At the r2SCAN+rVV10 level, the etch step (*Ge)GeBr3 + Br2(g) → *GeBr + GeBr4(g) (Br2 breaking the last Ge-Ge back bond; once the site has reacted with 2 HBr) on Ge(111), with one H on each top Ge atom (1.25 nm² cell) shows a length of the newly formed Ge-Br bond in the product of 2.43 Å.